Calculated properties

At the HISS level, a gallium vacancy near the interface of HfO2 with the (0001) surface of GaN (depth 0.9 Å in GaN, interface 1 = Ga-polar (0001) GaN meeting HfO2, 3 N + 1 O nearest neighbours) (remark: one site in one model; shallow levels aren't counted; the defect moves or rebonds away from this site; includes a wider rearrangement of the stack) shows a stable defect charge at EF − EV = 0, with EV that of GaN of 4 e and a stable defect charge state at EF = EC of GaN of -3 e.

At the G0W0@ωB97X-D3(BJ)//ωB97X-D3(BJ) level, gaseous ScFCl2 (name: dichlorofluoroscandium) (remark: not checked against measurements) shows an IE of occupied level 7, numbered from the top with degenerate levels merged of 24.4 eV and an IE of occupied level 8, numbered from the top with degenerate levels merged of 35.5 eV.

At the DD-PBE0 on HSE06 geometries level, Y on Hf's site next to a vacancy of O in HfSiO4 (I41/amd) (charge 0, spin 1/2, about Cs symmetry, nucleus: Hf with 8 O at 2.09 to 2.27 Å, 3.64 Å from the atom with the most spin) (remark: this charge is never the stable one) shows a ∫(ρ↑ − ρ↓) dV over the atom's Voronoi cell of 0.009 electrons.

At the HISS level, a missing O atom (v(O)) in wurtzite beryllium oxide (#186) (total spin moment of 1 μB in the -1 charge state and 0 μB in the -2 charge state) (remark: one charge is never the lowest (negative U); such values missed their lab check) shows a full width at half maximum of the emission band at 0 K for hole capture at charge -2 of 0.73 eV.

At the optB86b-vdW level, 5-layer WS2 with AbA BcB AbA BaB AcA stacking (registry given bottom first, anions in caps) (remark: not checked against measurements; this method probably binds layers somewhat too strongly) shows an areal binding energy per interlayer interface of 25.18 meV/Å^2.

According to r2SCAN, Y at the Si position (Y(Si)) in 4H-silicon carbide (#186) (Si(k) site, total magnetization 0 μ_B (q = +1) and 1 μ_B (q = 0)) (remark: the spin is unsure; may be a broken-symmetry spin state; one charge would lose its carrier to a band) has an offset ΔQ of the potential energy curve minima for charge states +1 and 0 of 1.40 amu^½ Å and a largest shift in atomic position between the relaxed +1 and 0 charge states of 0.14 Å.

At the B3LYP-D4/C-PCM level, the intermediate in the aqueous HF/H3O⁺ etching of AlN, modelled as Al-N bond cleavage in the AlF2(H2O)-NHAl(OH)2(H2O) cluster (3 further explicit waters, etchant at 1 mol/L, its parts already together, a path on which the metal first binds the new group; at this point: with the bond whole and a new group other than water on the metal) shows an Al(central)–N(leaving) bond length of 1.920 Å.

According to PBEsol, a random distribution of Cl on the Ir sublattice of iridium (#225) (concentration of 2.9 per 100 host sites) has a r.m.s. atomic displacement √⟨u²⟩ relative to the lattice sites of 0.10 Å and a largest principal strain against the perfect crystal at equal volume, in any cell, uncertain by up to 2 points of 0.1 %.

According to HSE06 on r2SCAN geometries, an H atom (neighbours Ga at 1.67 Å (which has 3 O), Ga at 1.90 Å (2 O); nearest O at 2.66 and 2.75 Å) at an O vacancy holding one H (charge 0; as H on metal; the missing O was bonded to 2 Ga and 1 Zn; nearest metals Ga at 2.1 Å, Ga at 2.5 Å, Zn at 2.7 Å, Ga at 3.4 Å and In at 3.4 Å) in InGaZnO4 (amorphous, low density, 5.24 g/cm³) (remark: not checked against measurements; a learned potential made the glass; this form is never the stable one in HSE06) has a ¹H isotropic hyperfine parameter a of 44.5 MHz, a principal value of A(¹H) with the smallest magnitude of 36.6 MHz, an intermediate-magnitude principal value of the ¹H hyperfine tensor of 38.1 MHz and a ¹H hyperfine coupling tensor principal component (largest in magnitude) of 58.9 MHz.

At the DD-PBE0 on HSE06 geometries level, a Ni interstitial defect (Ni(i)) in corundum (alumina) (charge +3, spin 1/2, about Ci symmetry, nucleus: Al with 6 O at 1.80 to 2.12 Å, 2.85 Å from the atom with the most spin, mean of 2 alike) (remark: the isotropic part lacks core polarization) shows an isotropic hyperfine parameter a for ²⁷Al of -3.11 MHz and a ²⁷Al dipolar hyperfine coupling b (A∥ = a_iso + 2b) of 0.75 MHz.

At the r2SCAN+rVV10//rev-vdW-DF2 level, Al(N(CH3)2)I2* → AlI2* + N(CH3)2* on the Al-terminated D0_23-ZrAl3(110) surface (remark: this method puts whole depositions too far uphill) shows a ΔE of reaction with adsorbates at infinite separation of -0.13 eV.

According to r2SCAN, Ti migration by the vacancy mechanism in RuSi (Pm-3m) (on Si's site, paired with a vacancy of Si, rich limits set by the pure elements or spontaneous vacancies, ignoring other compounds) (remark: this method missed its lab check; diffusion in real samples may be far faster) has an activation energy of diffusion with equilibrium vacancies, Ru-rich of 4.04 eV and an activation energy of diffusion with equilibrium vacancies, Si-rich of 4.31 eV.

According to RPBE on rescaled r2SCAN geometries, interstitial F diffusion in vanadium carbide (#225) (in its equilibrium configuration F kicks out a host C atom and occupies its site) (remark: not checked against measurements; run without spin, though r2SCAN would give the crystal moments; the small cell strains the saddle, raising its energy; a lower path may have been missed) has a classical energy barrier to three-dimensional migration (no ZPE) of 3.49 eV and a ZPE-corrected 3D migration barrier (ZPE from r2SCAN) of 3.51 eV.

According to PBE0-D3(BJ)//ωB97X-D3(BJ), the gas-phase protolysis Ta(OH)Cl4 + H2O → Ta(OH)2Cl3 + HCl (remark: the same calculation in ωB97M-V missed its lab check on activation energies; the saddle lies below the separated products) has an enthalpy barrier at 298 K with respect to the free reactants on the singlet potential energy surface of -0.4 kJ/mol.

According to HISS, an intact Si–N bond near the interface between Si4O5N2 and Si(001) (0.9 Å into the Si from interface 1, total charge 0, reaction: Si-N + H2 → Si-H + H-N) (remark: one path at one site in one model; not checked against measurements) has an initial-state energy relative to the isolated neutral site and gas-phase H2 of 1.62 eV, a transition-state energy relative to the isolated neutral site and gas-phase H2 of 3.26 eV and an energy of the final state with respect to the neutral site plus free H2 of 0.74 eV.

At the r2SCAN ΔSCF on r2SCAN+rVV10 geometries level, a surface O atom (bonded to Si, and to Ti of the adsorbate; 0.5 Å below the adsorbate-free surface's top heavy atom; one of 2 alike) beside the adsorbed product of the step O-H* + O-TiI3* → (O)2TiI2* + HI (earlier: TiI4 binds at O-H and loses I as HI) on amorphous SiO2 with 4.1 OH per nm² (coverage 0.69 per nm²) (remark: its lab check passed, but had no case like this; one small patch, and a learned potential made the glass; the surface is metastable, as it has a lower form; the product may have lower forms) shows a BE(O 1s) relative to E_vac of the surface prior to adsorption (single-line experimental calibration) of 537.31 eV, an O 1s binding energy shift relative to the substrate peak of -0.90 eV, a ΔBE_initial(O 1s) vs. substrate peak of 0.07 eV and a ΔBE_final(O 1s) vs. substrate peak of -0.97 eV.

According to HSE06 on r2SCAN geometries, an In atom (bonded to 5 O at 2.05 to 2.27 Å) in amorphous In-Zn oxide (In:Zn = 2:1) (defect-free, quenched sample 3) (remark: such values missed their lab check, which had only other elements; a learned potential made the glass) has a C_Q(¹¹⁵In) of -223 MHz.

According to r2SCAN+rVV10, clean In0.5Ga0.5As(110) with adsorbed Si2Cl6 (non-dissociative adsorption, θ = 0.69 nm⁻²) (remark: the alloy is an ordered stand-in; at best metastable, as a reacted form is lower in r2SCAN+rVV10) has a surface deformation energy of 0.71 eV, an adsorbate distortion energy of 2.64 eV, an interaction energy of the strained adsorbate and surface in the distortion/interaction analysis of -4.20 eV and a nonlocal correlation contribution to the adsorption energy (dispersion) of -0.64 eV.

According to r2SCAN, a Mn–Li defect pair (Mn(Ga)–Li(Ga)) in wurtzite gallium nitride (#186) (charge -1, Cs symmetry, local vibrational mode: the 6th highest of 7, mostly of atoms other than the defect's Li, in a phonon gap) (remark: its lab check passed, but had no case like this) has a ν_harm(¹⁵N) − ν_harm(¹⁴N) for substitution of one N at a distance of 2.19 Å from the defect Li of -9.0 cm-1.

According to TASK on r2SCAN geometries, InAlP2 (space group P-4m2) in which C replaces 6.25% of the Al atoms (6.8×10²⁰ cm⁻³) (long-range-ordered alloy, q = 0 dopant with periodic images, r2SCAN lattice of the undoped host, site point group m, no SOC) (remark: not checked against measurements; another form is close in energy, and other methods may prefer it) has a computed center energy of the second-lowest majority-spin in-gap band relative to Ev of 2.20 eV, a computed lower band edge of the next-to-lowest majority-spin impurity band in the gap, above EV of 2.06 eV, a computed top of the second-lowest majority-spin impurity band in the gap above the valence band edge of 2.31 eV, a filling of the second-lowest majority-spin impurity band in the gap of 0.0 %, a localisation on C of the next-to-lowest majority-spin impurity band in the gap of 16 % and a projection of the second-lowest majority-spin in-gap impurity band onto the atoms adjacent to C of 33 %.

At the HSEsol level, a H–Y defect pair (H(i)–Y(Hf)) in monoclinic hafnium oxide (lowest-energy structure taken separately for each charge) (remark: the pair may not be bound; not checked against measurements) shows a (0/-2) charge transition level above the VBM of 4.35 eV, a pressure dependence of the (0/-2) level above EV, d(ET − EV)/dP of 21 meV/GPa and a d[EC − ε(0/-2)]/dP of -9 meV/GPa.

At the TASK on r2SCAN geometries level, substitutionally Hf-doped MgZnO2 (Pmc21), Hf_Mg on 3.12% of the Mg sites, 6.6×10²⁰ cm⁻³ (ordered alloy supercell, periodic charge-neutral doping, pristine r2SCAN lattice constants, SOC not included) (remark: not checked against measurements) shows a centre of the Hf d level in the conduction band measured from the top of the valence band of 6.35 eV, a lower edge of the resonant Hf d level in the CB with respect to the VBM of 5.99 eV, a top of the Hf d states in the conduction band, measured from the valence band maximum of 7.35 eV, a degree of filling of the Hf d-derived band lying in the conduction band of 0.0 % and a weight on the Hf site of the Hf d level in the CB of 56 %.

At the RPBE on r2SCAN geometries level, Fe at the Ta position (Fe(Ta)) in tantalum carbide (#225) shows a local magnetic moment on Fe of 2.81 Bohr magnetons.

At the r2SCAN level, an H atom (of a hydroxyl; nearest O at 1.039 and 1.48 Å; its O has Zn at 2.06 Å (which has 4 O), In at 2.08 Å (5 O), Zn at 2.26 Å (5 O)) at an O vacancy holding two H (charge +2; as one H on metal and a hydroxyl; the missing O was bonded to 3 In and 1 Zn; nearest metals In at 2.0 Å, Zn at 2.3 Å, In at 2.4 Å, In at 2.8 Å and Zn at 2.8 Å) in a-In–Ga–Zn–O with cation ratio In:Ga:Zn = 2:1:3 (remark: such values missed their lab check, which had only other elements; a learned potential made the glass) shows a ²H quadrupole coupling C_Q (eQV_zz/h) of 0.120 MHz and an EFG asymmetry parameter η of 0.13.

At the r2SCAN level, an added nitrogen atom in amorphous Ru72B28 (one amorphous cell, energetically most favourable site, Ru 1.95 Å, Ru 1.99 Å, Ru 1.99 Å, Ru 2.02 Å, Ru 2.15 Å nearby, zero-point energy excluded) (remark: not checked against measurements; a most stable site has a host atom moved to another place, and a lower one may have been missed; a learned potential made the glass) shows a solution energy per atom at the most stable site relative to N2 gas of 0.18 eV.

At the PBEsol on rescaled r2SCAN geometries level, Ar bound to the Ti vacancy in pentatitanium trisilicide (#193) (most stable of the nonequivalent Ti vacancy sites) (remark: not checked against measurements; includes the vacancy's move to another kind of site) shows a base-10 logarithm of the number of vacancies per host atom needed to bind half of the argon atoms at 100 °C of -12.5, a base-10 logarithm of the number of vacancies per host atom needed to bind half of the argon atoms at 400 °C of -7.7 and a base-10 logarithm of the number of vacancies per host atom needed to bind half of the argon atoms at 800 °C of -5.4.

According to LAK on r2SCAN geometries, an O atom (bonded to 3 Ga; 2.82 Å from the defect) at an O vacancy holding one H (charge -1; as H on metal; the missing O was bonded to 1 In and 2 Ga; nearest metals Ga at 1.3 Å, Ga at 2.0 Å, In at 2.2 Å, Ga at 3.5 Å and Ga at 3.6 Å) in amorphous In-Ga oxide (In:Ga = 1:5) (remark: such values missed their lab check; a learned potential made the glass; metals trap two of the electrons, and in HSE06 such forms are almost never as stable as charge +1) has a ¹⁷O quadrupolar coupling constant C_Q of 6.71 MHz.

At the r2SCAN+rVV10 level, the reaction NH2* + H2O2 → OOH* + NH3 (surface group's replacement) on β-Si3N4(0001) terminated with 6.0 NH2 and 6.0 NH groups per nm² (lateral cell size 1.50 nm²) shows a ZPE correction to E_ads (before reaction) of 0.08 eV and a reaction zero-point energy change ΔZPE (infinitely separated reactants to infinitely separated products) of -0.04 eV.

According to r2SCAN+rVV10, Gd at the In position (Gd(In)) in indium antimonide-I has a Q_Bader(Gd), q = 0 of 1.59 e.

According to PBE0-D3(BJ)/SMD//B3LYP-D4, the aqueous cleavage of the In-N bond of In(NH2)2(NH3)-NHIn(NH2)2(NH3) (a cluster model of InN) by H2O2 (keeping its O-O bond) (3 further explicit waters, etchant at 1 mol/L, a path on which the metal first binds the new group) (remark: this method missed its lab check; the change with temperature is unreliable; the metal has fewer neighbors than in many solids, so may react far more easily than its film; the metal may hold too few waters; ωB97M-V's barriers on metals are below measured ones; forms with a further bridge, which can be much lower, were left out) has a log10 of the per-bond transition state theory rate in s⁻¹ at 80 °C in 1 M etchant of 6.4.

At the harmonic transition-state theory on RPBE//rev-vdW-DF2 level, the reaction Al(CH3CH(CH2)CH3)3* → Al(CH3CH(CH2)CH3)2* + CH3CH(CH2)CH3* on Al/Sc-terminated Al3Sc(111) precovered with 2.5 CH3CH(CH2)CH3 per nm² (lateral cell area: 2.03 nm²) (remark: any barrier to entering the layer is left out; may be too fast, as any rise to the separated fragments isn't counted) shows a log10 of the reactive sticking coefficient at 300 °C, neglecting site blocking by the layer of -31.5.

At the r2SCAN level, an O atom (bonded to 1 In, 1 Ga and 1 Zn; 2.66 Å from the defect) at interstitial H (charge -1; as H on metal; nearest metals In at 1.8 Å, Ga at 2.2 Å, Ga at 2.5 Å, Ga at 2.7 Å and In at 2.8 Å) in a-In–Ga–Zn–O with cation ratio In:Ga:Zn = 1:4:1 (remark: not checked against measurements; a learned potential made the glass; usually not the lowest form at this charge; includes a lasting rearrangement of the glass; without the cell's charged background, about 0.2 eV higher per unit of positive charge; with the core hole its sign may differ) shows an O 1s binding energy shift in the initial-state approximation, relative to the O mean in the pristine film of 0.31 eV and an initial-state ΔBE(O 1s) vs. the same atom without the defect of 0.15 eV.